Task: estimate the r2SCAN result for polar o-Hf₀.₅Zr₀.₅O₂ with 12.5% of the cations replaced by Te (stress-free, one quasi-random Hf14Zr14Te4O64 cell, single domain, axis 1 the long one and 3 along the polarization as counted from fluorite) (remark: not checked against measurements).
Answer: piezoelectric coefficient d31 -4.5 pm/V, piezoelectric coefficient d32 -1.1 pm/V, piezoelectric coefficient d15 -5.7 pm/V and piezoelectric coefficient d24 7.8 pm/V

Q: What does r²SCAN+rVV10 give for vacancy-compensated Sc-doped Pca2₁ ZrO₂, Sc on 18.8% of cation sites and vacancies on 4.69% of O sites (stress-free, one quasi-random Zr26Sc6O61 cell, single domain, axis 1 the long one and 3 along the polarization as counted from fluorite) (remark: not checked against measurements; a more distorted form of the stress-free polar phase is lower)?
A: The piezoelectric coefficient d31 is 10.6 pm/V, the piezoelectric coefficient d32 is -6.9 pm/V, the piezoelectric coefficient d15 is 5.8 pm/V and the piezoelectric coefficient d24 is 31.8 pm/V.

Task: estimate the HSE06 result for polar orthorhombic (Pca21) Hf0.5Zr0.5O2 with Sc on 18.8% of the cation sites and compensating vacancies on 4.69% of the O sites (stress-free, one quasi-random Hf13Zr13Sc6O61 cell, single domain, axis 1 the long one and 3 along the polarization as counted from fluorite) (remark: not checked against measurements; the polar phase is strongly distorted; a more distorted form of the stress-free polar phase is lower; uncertain, as one strain is very soft).
Answer: piezoelectric coefficient d31 23.6 pm/V, piezoelectric coefficient d32 -9.1 pm/V, piezoelectric coefficient d15 27.1 pm/V and piezoelectric coefficient d24 33.3 pm/V

Task: estimate the HSE06 result for Mg/Ta co-substituted wurtzite AlN with cation-site fractions of 33.3% Mg and 16.7% Ta (stress-free, one quasi-random Al24Mg16Ta8N48 cell, single domain) (remark: the same calculation in r2SCAN+rVV10 missed its lab check; uncertain, as one strain is very soft).
Answer: piezoelectric coefficient d31 -12.1 pm/V and piezoelectric coefficient d15 -1.8 pm/V

Task: estimate the PBEsol result for polar orthorhombic (Pca21) ZrO2 with Yb on 12.5% of the cation sites and compensating vacancies on 3.12% of the O sites (stress-free, one quasi-random Zr28Yb4O62 cell, single domain, axis 1 the long one and 3 along the polarization as counted from fluorite) (remark: not checked against measurements; uncertain, as one strain is very soft).
Answer: piezoelectric coefficient d31 3.5 pm/V, piezoelectric coefficient d32 -4.4 pm/V, piezoelectric coefficient d15 -0.1 pm/V and piezoelectric coefficient d24 22.6 pm/V

Q: What does LDA give for vacancy-compensated, anion-doped Pca2₁ Hf₀.₅Zr₀.₅O₂ with N on 6.25% of anion sites and 3.12% of O sites empty (stress-free, one quasi-random Hf16Zr16O58N4 cell, single domain, axis 1 the long one and 3 along the polarization as counted from fluorite) (remark: not checked against measurements; the polar phase is strongly distorted)?
A: The piezoelectric coefficient d31 is 24.1 pm/V, the piezoelectric coefficient d32 is -11.1 pm/V, the piezoelectric coefficient d15 is 2.3 pm/V and the piezoelectric coefficient d24 is 24.2 pm/V.

Q: What does PBEsol give for vacancy-compensated In-doped Pca2₁ Hf₀.₅Zr₀.₅O₂, In on 12.5% of cation sites and vacancies on 3.12% of O sites (stress-free, one quasi-random Hf14Zr14In4O62 cell, single domain, axis 1 the long one and 3 along the polarization as counted from fluorite) (remark: not checked against measurements)?
A: The piezoelectric coefficient d31 is 0.7 pm/V, the piezoelectric coefficient d32 is -3.7 pm/V, the piezoelectric coefficient d15 is 1.2 pm/V and the piezoelectric coefficient d24 is 10.7 pm/V.

Q: What does HSE06 give for vacancy-compensated Sc-doped Pca2₁ Hf₀.₅Zr₀.₅O₂, Sc on 12.5% of cation sites and vacancies on 3.12% of O sites (stress-free, one quasi-random Hf14Zr14Sc4O62 cell, single domain, axis 1 the long one and 3 along the polarization as counted from fluorite) (remark: not checked against measurements)?
A: The piezoelectric coefficient d31 is 0.0 pm/V, the piezoelectric coefficient d32 is -3.0 pm/V, the piezoelectric coefficient d15 is -0.8 pm/V and the piezoelectric coefficient d24 is 8.6 pm/V.

Q: What does PBEsol give for polar orthorhombic (Pca21) HfO2 with La on 12.5% of the cation sites, Ti on 6.25% of the cation sites and compensating vacancies on 3.12% of the O sites (stress-free, one quasi-random Hf26La4Ti2O62 cell, single domain, axis 1 the long one and 3 along the polarization as counted from fluorite) (remark: not checked against measurements; the polar phase is strongly distorted; uncertain, as one strain is very soft)?
A: The piezoelectric coefficient d31 is -4.4 pm/V, the piezoelectric coefficient d32 is 1.6 pm/V, the piezoelectric coefficient d15 is -16.7 pm/V and the piezoelectric coefficient d24 is 2.8 pm/V.

Task: estimate the r2SCAN result for vacancy-compensated La-doped Pca2₁ Hf₀.₇₅Zr₀.₂₅O₂, La on 12.5% of cation sites and vacancies on 3.12% of O sites (stress-free, one quasi-random Hf21Zr7La4O62 cell, single domain, axis 1 the long one and 3 along the polarization as counted from fluorite) (remark: not checked against measurements; uncertain, as one strain is very soft).
Answer: piezoelectric coefficient d31 -27.2 pm/V, piezoelectric coefficient d32 -10.0 pm/V, piezoelectric coefficient d15 20.5 pm/V and piezoelectric coefficient d24 20.6 pm/V

Q: What does r2SCAN give for La,Si-codoped polar orthorhombic (Pca2_1) Hf₀.₅Zr₀.₅O₂ with La on 12.5% and Si on 6.25% of the cation sites and compensating vacancies on 3.12% of the O sites (stress-free, one quasi-random Hf13Zr13La4Si2O62 cell, single domain, axis 1 the long one and 3 along the polarization as counted from fluorite) (remark: not checked against measurements; the polar phase is strongly distorted)?
A: The piezoelectric coefficient d31 is -3.8 pm/V, the piezoelectric coefficient d32 is -3.1 pm/V, the piezoelectric coefficient d15 is -2.7 pm/V and the piezoelectric coefficient d24 is 8.5 pm/V.

Task: estimate the LDA result for Mg/V co-substituted wurtzite AlN with cation-site fractions of 33.3% Mg and 16.7% V (stress-free, one quasi-random Al24Mg16V8N48 cell, single domain) (remark: the same calculation in r2SCAN+rVV10 missed its lab check; the gap is narrow, which makes responses unsure).
Answer: piezoelectric coefficient d31 -10.5 pm/V and piezoelectric coefficient d15 -2.3 pm/V

Q: What does PBEsol give for the polar Pca2₁ phase of ZrO₂ with 12.5 cat.% Ga and F on 6.25% of anion sites (stress-free, one quasi-random Zr28Ga4O60F4 cell, single domain, axis 1 the long one and 3 along the polarization as counted from fluorite) (remark: not checked against measurements; uncertain, as one strain is very soft)?
A: The piezoelectric coefficient d31 is -5.0 pm/V, the piezoelectric coefficient d32 is -5.1 pm/V, the piezoelectric coefficient d15 is -3.2 pm/V and the piezoelectric coefficient d24 is 12.7 pm/V.

Q: What does LDA give for wurtzite AlN alloyed with Sb at 33.3% of the cation sites (stress-free, one quasi-random Al32Sb16N48 cell, single domain) (remark: the same calculation in r2SCAN+rVV10 missed its lab check; the gap is narrow, which makes responses unsure)?
A: The piezoelectric coefficient d31 is -0.7 pm/V and the piezoelectric coefficient d15 is 0.9 pm/V.

Q: What does LDA give for polar orthorhombic (Pca21) ZrO2 with Lu on 12.5% of the cation sites and compensating vacancies on 3.12% of the O sites (stress-free, one quasi-random Zr28Lu4O62 cell, single domain, axis 1 the long one and 3 along the polarization as counted from fluorite) (remark: not checked against measurements; the polar phase is strongly distorted; uncertain, as one strain is very soft; the atoms moved further after the cell was relaxed, which leaves some stress)?
A: The piezoelectric coefficient d31 is 31.9 pm/V, the piezoelectric coefficient d32 is -19.2 pm/V, the piezoelectric coefficient d15 is 5.6 pm/V and the piezoelectric coefficient d24 is 32.8 pm/V.

Q: What does LDA give for polar orthorhombic (Pca21) Hf0.5Zr0.5O2 with Ge on 6.25% of the cation sites and Ti on 6.25% of the cation sites (stress-free, one quasi-random Hf14Zr14Ge2Ti2O64 cell, single domain, axis 1 the long one and 3 along the polarization as counted from fluorite) (remark: not checked against measurements; uncertain, as one strain is very soft)?
A: The piezoelectric coefficient d31 is -5.8 pm/V, the piezoelectric coefficient d32 is -2.7 pm/V, the piezoelectric coefficient d15 is -5.1 pm/V and the piezoelectric coefficient d24 is 11.5 pm/V.

Q: What does r2SCAN give for polar orthorhombic HfO₂ (space group Pca2_1) with 12.5% of the cations replaced by Ga and 12.5% by Nb (stress-free, one quasi-random Hf24Ga4Nb4O64 cell, single domain, axis 1 the long one and 3 along the polarization as counted from fluorite) (remark: not checked against measurements; uncertain, as one strain is very soft)?
A: The piezoelectric coefficient d31 is -51.5 pm/V, the piezoelectric coefficient d32 is -3.0 pm/V, the piezoelectric coefficient d15 is -20.7 pm/V and the piezoelectric coefficient d24 is 4.4 pm/V.

Task: estimate the LDA result for polar orthorhombic Hf₀.₅Zr₀.₅O₂ (space group Pca2_1) with 12.5% of the cations replaced by Ga and 12.5% by Nb (stress-free, one quasi-random Hf12Zr12Ga4Nb4O64 cell, single domain, axis 1 the long one and 3 along the polarization as counted from fluorite) (remark: not checked against measurements; uncertain, as one strain is very soft).
Answer: piezoelectric coefficient d31 -6.0 pm/V, piezoelectric coefficient d32 -2.7 pm/V, piezoelectric coefficient d15 -5.2 pm/V and piezoelectric coefficient d24 13.6 pm/V

Q: What does HSE06 give for vacancy-compensated Y-doped Pca2₁ Hf₀.₅Zr₀.₅O₂, Y on 12.5% of cation sites and vacancies on 3.12% of O sites (stress-free, one quasi-random Hf14Zr14Y4O62 cell, single domain, axis 1 the long one and 3 along the polarization as counted from fluorite) (remark: not checked against measurements)?
A: The piezoelectric coefficient d31 is 1.5 pm/V, the piezoelectric coefficient d32 is -2.9 pm/V, the piezoelectric coefficient d15 is 3.3 pm/V and the piezoelectric coefficient d24 is 8.8 pm/V.

Q: What does HSE06 give for vacancy-compensated Ca-doped Pca2₁ ZrO₂, Ca on 9.38% of cation sites and vacancies on 4.69% of O sites (stress-free, one quasi-random Zr29Ca3O61 cell, single domain, axis 1 the long one and 3 along the polarization as counted from fluorite) (remark: not checked against measurements; the polar phase is strongly distorted; uncertain, as one strain is very soft)?
A: The piezoelectric coefficient d31 is 21.8 pm/V, the piezoelectric coefficient d32 is -9.6 pm/V, the piezoelectric coefficient d15 is 7.8 pm/V and the piezoelectric coefficient d24 is 28.2 pm/V.

Q: What does LDA give for vacancy-compensated Tm-doped Pca2₁ ZrO₂, Tm on 12.5% of cation sites and vacancies on 3.12% of O sites (stress-free, one quasi-random Zr28Tm4O62 cell, single domain, axis 1 the long one and 3 along the polarization as counted from fluorite) (remark: not checked against measurements; the polar phase is strongly distorted)?
A: The piezoelectric coefficient d31 is 4.0 pm/V, the piezoelectric coefficient d32 is -3.3 pm/V, the piezoelectric coefficient d15 is 1.5 pm/V and the piezoelectric coefficient d24 is 15.6 pm/V.

Task: estimate the LDA result for polar orthorhombic ZrO₂ (space group Pca2_1) with 9.38% of the cations replaced by Sc and 9.38% by V (stress-free, one quasi-random Zr26Sc3V3O64 cell, single domain, axis 1 the long one and 3 along the polarization as counted from fluorite) (remark: not checked against measurements).
Answer: piezoelectric coefficient d31 -22.7 pm/V, piezoelectric coefficient d32 -2.8 pm/V, piezoelectric coefficient d15 -17.9 pm/V and piezoelectric coefficient d24 2.7 pm/V

Task: estimate the r²SCAN+rVV10 result for vacancy-compensated Al-doped Pca2₁ ZrO₂, Al on 6.25% of cation sites and vacancies on 1.56% of O sites (stress-free, one quasi-random Zr30Al2O63 cell, single domain, axis 1 the long one and 3 along the polarization as counted from fluorite) (remark: not checked against measurements).
Answer: piezoelectric coefficient d31 -2.0 pm/V, piezoelectric coefficient d32 -4.6 pm/V, piezoelectric coefficient d15 -2.7 pm/V and piezoelectric coefficient d24 15.4 pm/V

Task: estimate the r2SCAN result for wurtzite GaN with Sb on 33.3% of the cation sites (stress-free, one quasi-random Ga32Sb16N48 cell, single domain) (remark: the same calculation in r2SCAN+rVV10 missed its lab check).
Answer: piezoelectric coefficient d31 -1.1 pm/V and piezoelectric coefficient d15 3.5 pm/V

Task: estimate the r²SCAN+rVV10 result for Y,Ge-codoped polar orthorhombic (Pca2_1) ZrO₂ with Y on 6.25% and Ge on 3.12% of the cation sites and compensating vacancies on 1.56% of the O sites (stress-free, one quasi-random Zr29Y2GeO63 cell, single domain, axis 1 the long one and 3 along the polarization as counted from fluorite) (remark: not checked against measurements).
Answer: piezoelectric coefficient d31 -0.7 pm/V, piezoelectric coefficient d32 -3.4 pm/V, piezoelectric coefficient d15 1.0 pm/V and piezoelectric coefficient d24 12.2 pm/V

Q: What does HSE06 give for Ca/Si co-substituted wurtzite GaN with cation-site fractions of 16.7% Ca and 16.7% Si (stress-free, one quasi-random Ga32Ca8Si8N48 cell, single domain) (remark: the same calculation in r2SCAN+rVV10 missed its lab check)?
A: The piezoelectric coefficient d31 is -1.9 pm/V and the piezoelectric coefficient d15 is -3.6 pm/V.

Q: What does HSE06 give for vacancy-compensated Tb-doped Pca2₁ Hf₀.₅Zr₀.₅O₂, Tb on 12.5% of cation sites and vacancies on 3.12% of O sites (stress-free, one quasi-random Hf14Zr14Tb4O62 cell, single domain, axis 1 the long one and 3 along the polarization as counted from fluorite) (remark: not checked against measurements)?
A: The piezoelectric coefficient d31 is 0.9 pm/V, the piezoelectric coefficient d32 is -2.8 pm/V, the piezoelectric coefficient d15 is 2.8 pm/V and the piezoelectric coefficient d24 is 8.6 pm/V.

Q: What does r²SCAN+rVV10 give for wz-AlN:Sc (50 at.% of cations) with Sc in unbroken [0001] columns (stress-free, Al24Sc24N48 cell, single domain) (remark: uncertain, as one strain is very soft)?
A: The piezoelectric coefficient d31 is -27.3 pm/V and the piezoelectric coefficient d15 is -1.4 pm/V.

Task: estimate the HSE06 result for Ga,Sc-codoped polar orthorhombic (Pca2_1) ZrO₂ with Ga on 6.25% and Sc on 6.25% of the cation sites and compensating vacancies on 3.12% of the O sites (stress-free, one quasi-random Zr28Ga2Sc2O62 cell, single domain, axis 1 the long one and 3 along the polarization as counted from fluorite) (remark: not checked against measurements; the polar phase is strongly distorted; uncertain, as one strain is very soft).
Answer: piezoelectric coefficient d31 4.9 pm/V, piezoelectric coefficient d32 -5.5 pm/V, piezoelectric coefficient d15 -3.3 pm/V and piezoelectric coefficient d24 20.8 pm/V

Task: estimate the PBEsol result for wurtzite Al0.67Sc0.33N with Ca on 8.33% of the cation sites and Hf on 8.33% of the cation sites (stress-free, one quasi-random Al24Sc16Hf4Ca4N48 cell, single domain) (remark: the same calculation in r2SCAN+rVV10 missed its lab check; uncertain, as one strain is very soft).
Answer: piezoelectric coefficient d31 -44.0 pm/V and piezoelectric coefficient d15 -1.8 pm/V

Q: What does r²SCAN+rVV10 give for polar orthorhombic (Pca21) HfO2 with Ga on 12.5% of the cation sites and Ta on 12.5% of the cation sites (stress-free, one quasi-random Hf24Ga4Ta4O64 cell, single domain, axis 1 the long one and 3 along the polarization as counted from fluorite) (remark: not checked against measurements; uncertain, as one strain is very soft)?
A: The piezoelectric coefficient d31 is -11.4 pm/V, the piezoelectric coefficient d32 is -1.9 pm/V, the piezoelectric coefficient d15 is -7.7 pm/V and the piezoelectric coefficient d24 is 9.1 pm/V.

Task: estimate the LDA result for HfO₂ in the polar orthorhombic Pca2_1 structure with Mo replacing 12.5% of the cations and 6.25% of the cation sites left empty for charge compensation (stress-free, one quasi-random Hf26Mo4O64 cell, single domain, axis 1 the long one and 3 along the polarization as counted from fluorite) (remark: not checked against measurements; uncertain, as one strain is very soft).
Answer: piezoelectric coefficient d31 -6.7 pm/V, piezoelectric coefficient d32 -4.4 pm/V, piezoelectric coefficient d15 -5.6 pm/V and piezoelectric coefficient d24 9.2 pm/V